DFT results

[r2SCAN meta-GGA] ilmenite-type ZnTiO3, 2p core orbital of zinc, reference: zinc, in space group 194: EB referred to the valence-band maximum (VBM) = 1019.27 eV, core-level shift = -2.53 eV, core-level shift excluding final-state screening = -4.44 eV, final-state contribution to the CLS = 1.91 eV
[r2SCAN meta-GGA] InOF (space group Fddd), In 3d core level, reference: indium, in space group 139: EB referred to the valence-band maximum (VBM) = 442.81 eV, core-level shift = -1.09 eV, core-level shift excluding final-state screening = -3.08 eV, final-state contribution to the CLS = 1.98 eV
[HSE06 hybrid DFT] CaC2-type BaO2, 3d5/2 core orbital of barium: EB referred to the valence-band maximum (VBM) = 774.14 eV
[r2SCAN meta-GGA] Y3GaO6 (space group Cmc21), 3d core orbital of yttrium, reference: yttrium, in space group 194: EB referred to the valence-band maximum (VBM) = 154.91 eV, core-level shift = -0.89 eV, core-level shift excluding final-state screening = -3.34 eV, final-state contribution to the CLS = 2.44 eV
[r2SCAN meta-GGA] X2-Y2SiO5 (space group C2/c), 3d core orbital of yttrium, reference: yttrium, in space group 194: EB referred to the valence-band maximum (VBM) = 155.08 eV, core-level shift = -0.72 eV, core-level shift excluding final-state screening = -3.35 eV, final-state contribution to the CLS = 2.63 eV
[r2SCAN meta-GGA] wurtzite ZnSe (space group P63mc), Se 3d core level, reference: 2H-NbSe2, in space group 194: EB referred to the valence-band maximum (VBM) = 53.50 eV, core-level shift = 0.40 eV, core-level shift excluding final-state screening = -0.42 eV, final-state contribution to the CLS = 0.82 eV
[HSE06 hybrid DFT] pyrochlore Lu2Ti2O7 (space group Fd-3m), Lu 4d5/2 core level: EB referred to the valence-band maximum (VBM) = 188.37 eV
[HSE06 hybrid DFT] wurtzite BeO (space group P63mc), Be 1s core level: EB referred to the valence-band maximum (VBM) = 109.54 eV
[r2SCAN meta-GGA] antiperovskite Ca3SnO, 2p core orbital of calcium, reference: calcium, in space group 225: EB referred to the valence-band maximum (VBM) = 346.06 eV, core-level shift = -0.14 eV, core-level shift excluding final-state screening = -0.86 eV, final-state contribution to the CLS = 0.72 eV
[HSE06 hybrid DFT] Ca2Nb2O7 (space group Fd-3m), Nb 3d5/2 core level: EB referred to the valence-band maximum (VBM) = 204.50 eV
[HSE06 hybrid DFT] chalcopyrite In0.5Al0.5As (space group I-42d), 3d5/2 core orbital of arsenic: EB referred to the valence-band maximum (VBM) = 39.62 eV
[HSE06 hybrid DFT] Zn2Ti3O8 (space group P4332), Zn 2p3/2 core level: EB referred to the valence-band maximum (VBM) = 1015.82 eV